Calculated properties

An O atom (bonded to 1 In, 1 Ga and 1 Zn; to 1 In, 1 Ga and 2 Zn without the defect; 2.72 Å from the defect) at interstitial H (charge +1; as a hydroxyl; nearest metals Zn at 2.5 Å, In at 2.6 Å, Ga at 3.0 Å, In at 3.0 Å and In at 3.2 Å) in amorphous InGaZnO4 was studied in LAK on r²SCAN geometries (remark: such values missed their lab check; a learned potential made the glass; includes a lasting rearrangement of the glass), where its ¹⁷O QCC (C_Q) equals 5.47 MHz.